r2SCAN meta-GGA gives YNi3AuB (P6/mmm) a Drude plasma energy ħΩ_p of 4.15 eV, an rms electron group velocity at E<sub>F</sub> of 4.61 ×10⁵ m/s, an electrical resistivity times electron MFP of 14.1 ×10⁻¹⁶ Ω m², a smallest intraband plasma frequency of 3.75 eV, a Drude plasma energy (maximum over directions) of 4.84 eV and a product of resistivity and electron mean free path along the most favourable axis of 11.9 ×10⁻¹⁶ Ω m².
r2SCAN meta-GGA gives Zr<sub>7</sub>S<sub>12</sub> (P-1) a Drude plasma energy ħΩ_p of 1.85 eV, an rms electron group velocity at E<sub>F</sub> of 2.89 ×10⁵ m/s, an electrical resistivity times electron MFP of 43.7 ×10⁻¹⁶ Ω m², a smallest intraband plasma frequency of 0.69 eV, a Drude plasma energy (maximum over directions) of 2.56 eV and a product of resistivity and electron mean free path along the most favourable axis of 24.2 ×10⁻¹⁶ Ω m².
r2SCAN meta-GGA predicts that Sc3MgZr2 (P4/mmm) has a Drude plasma energy ħΩ_p of 3.08 eV, an rms electron group velocity at E<sub>F</sub> of 2.77 ×10⁵ m/s, an electrical resistivity times electron MFP of 15.8 ×10⁻¹⁶ Ω m², a smallest intraband plasma frequency of 2.00 eV, a Drude plasma energy (maximum over directions) of 3.50 eV and a product of resistivity and electron mean free path along the most favourable axis of 12.6 ×10⁻¹⁶ Ω m².
r2SCAN meta-GGA predicts that Zr<sub>2</sub>Ti<sub>4</sub>Au<sub>3</sub>N<sub>3</sub> (C2/c) has a Drude plasma energy ħΩ_p of 3.17 eV, an rms electron group velocity at E<sub>F</sub> of 3.30 ×10⁵ m/s, an electrical resistivity times electron MFP of 17.4 ×10⁻¹⁶ Ω m², a smallest intraband plasma frequency of 1.74 eV, a Drude plasma energy (maximum over directions) of 3.80 eV and a product of resistivity and electron mean free path along the most favourable axis of 12.3 ×10⁻¹⁶ Ω m².
r2SCAN meta-GGA gives RhCu (P4/nmm) a Drude plasma energy ħΩ_p of 4.92 eV, an rms electron group velocity at E<sub>F</sub> of 3.72 ×10⁵ m/s, an electrical resistivity times electron MFP of 8.46 ×10⁻¹⁶ Ω m², a smallest intraband plasma frequency of 4.55 eV, a Drude plasma energy (maximum over directions) of 5.10 eV and a product of resistivity and electron mean free path along the most favourable axis of 7.88 ×10⁻¹⁶ Ω m².
r2SCAN meta-GGA gives Er3FeSi3 (C2/m) a Drude plasma energy ħΩ_p of 1.27 eV, an rms electron group velocity at E<sub>F</sub> of 1.59 ×10⁵ m/s, an electrical resistivity times electron MFP of 53.5 ×10⁻¹⁶ Ω m², a smallest intraband plasma frequency of 1.05 eV, a Drude plasma energy (maximum over directions) of 1.45 eV and a product of resistivity and electron mean free path along the most favourable axis of 41.8 ×10⁻¹⁶ Ω m².
r2SCAN meta-GGA gives Ag<sub>6</sub>Sn (R-3m) a Drude plasma energy ħΩ_p of 7.11 eV, an rms electron group velocity at E<sub>F</sub> of 11.7 ×10⁵ m/s, an electrical resistivity times electron MFP of 11.7 ×10⁻¹⁶ Ω m², a smallest intraband plasma frequency of 6.93 eV, a Drude plasma energy (maximum over directions) of 7.20 eV and a product of resistivity and electron mean free path along the most favourable axis of 11.3 ×10⁻¹⁶ Ω m².
r2SCAN meta-GGA gives LaRuZn<sub>4</sub> (Cmmm) a Drude plasma energy ħΩ_p of 3.71 eV, an rms electron group velocity at E<sub>F</sub> of 4.67 ×10⁵ m/s, an electrical resistivity times electron MFP of 18.7 ×10⁻¹⁶ Ω m², a smallest intraband plasma frequency of 2.59 eV, a Drude plasma energy (maximum over directions) of 4.90 eV and a product of resistivity and electron mean free path along the most favourable axis of 10.7 ×10⁻¹⁶ Ω m².
r2SCAN meta-GGA gives Fe<sub>2</sub>RhPd<sub>2</sub>Pt (Pmc2<sub>1</sub>) a Drude plasma energy ħΩ_p of 4.15 eV, an rms electron group velocity at E<sub>F</sub> of 4.44 ×10⁵ m/s, an electrical resistivity times electron MFP of 17.7 ×10⁻¹⁶ Ω m², a smallest intraband plasma frequency of 3.88 eV, a Drude plasma energy (maximum over directions) of 4.32 eV and a product of resistivity and electron mean free path along the most favourable axis of 16.2 ×10⁻¹⁶ Ω m².
r2SCAN meta-GGA predicts that YMgPd<sub>2</sub>As<sub>2</sub> (P6<sub>3</sub>/mmc) has a Drude plasma energy ħΩ_p of 4.44 eV, an rms electron group velocity at E<sub>F</sub> of 7.85 ×10⁵ m/s, an electrical resistivity times electron MFP of 20.1 ×10⁻¹⁶ Ω m², a smallest intraband plasma frequency of 3.34 eV, a Drude plasma energy (maximum over directions) of 6.08 eV and a product of resistivity and electron mean free path along the most favourable axis of 11.1 ×10⁻¹⁶ Ω m².
r2SCAN meta-GGA gives Sc<sub>2</sub>RhSn (P4/mmm) a Drude plasma energy ħΩ_p of 4.02 eV, an rms electron group velocity at E<sub>F</sub> of 4.94 ×10⁵ m/s, an electrical resistivity times electron MFP of 16.1 ×10⁻¹⁶ Ω m², a smallest intraband plasma frequency of 3.86 eV, a Drude plasma energy (maximum over directions) of 4.31 eV and a product of resistivity and electron mean free path along the most favourable axis of 14.5 ×10⁻¹⁶ Ω m².
r2SCAN meta-GGA gives Mg<sub>5</sub>In<sub>2</sub>Si<sub>2</sub> (Cmce) a Drude plasma energy ħΩ_p of 4.31 eV, an rms electron group velocity at E<sub>F</sub> of 7.48 ×10⁵ m/s, an electrical resistivity times electron MFP of 21.4 ×10⁻¹⁶ Ω m², a smallest intraband plasma frequency of 2.80 eV, a Drude plasma energy (maximum over directions) of 4.96 eV and a product of resistivity and electron mean free path along the most favourable axis of 17.2 ×10⁻¹⁶ Ω m².
r2SCAN meta-GGA gives BaNi<sub>2</sub>In (P6<sub>3</sub>/mmc) a Drude plasma energy ħΩ_p of 3.82 eV, an rms electron group velocity at E<sub>F</sub> of 4.34 ×10⁵ m/s, an electrical resistivity times electron MFP of 15.8 ×10⁻¹⁶ Ω m², a smallest intraband plasma frequency of 1.75 eV, a Drude plasma energy (maximum over directions) of 4.52 eV and a product of resistivity and electron mean free path along the most favourable axis of 11.8 ×10⁻¹⁶ Ω m².
r2SCAN meta-GGA gives Zr2IrZn (Amm2) a Drude plasma energy ħΩ_p of 2.79 eV, an rms electron group velocity at E<sub>F</sub> of 3.08 ×10⁵ m/s, an electrical resistivity times electron MFP of 21.2 ×10⁻¹⁶ Ω m², a smallest intraband plasma frequency of 1.71 eV, a Drude plasma energy (maximum over directions) of 3.75 eV and a product of resistivity and electron mean free path along the most favourable axis of 12.8 ×10⁻¹⁶ Ω m².
r2SCAN meta-GGA gives Hf<sub>8</sub>Rh<sub>2</sub>O (C2/m) a Drude plasma energy ħΩ_p of 2.71 eV, an rms electron group velocity at E<sub>F</sub> of 2.54 ×10⁵ m/s, an electrical resistivity times electron MFP of 19.1 ×10⁻¹⁶ Ω m², a smallest intraband plasma frequency of 1.68 eV, a Drude plasma energy (maximum over directions) of 3.57 eV and a product of resistivity and electron mean free path along the most favourable axis of 12.0 ×10⁻¹⁶ Ω m².
r2SCAN+rVV10 gives Y<sub>4</sub>Sb<sub>2</sub>AsS (P2/m) a Drude plasma energy ħΩ_p of 3.66 eV, an rms electron group velocity at E<sub>F</sub> of 7.53 ×10⁵ m/s, an electrical resistivity times electron MFP of 27.8 ×10⁻¹⁶ Ω m², a smallest intraband plasma frequency of 3.55 eV, a Drude plasma energy (maximum over directions) of 3.74 eV and a product of resistivity and electron mean free path along the most favourable axis of 26.6 ×10⁻¹⁶ Ω m².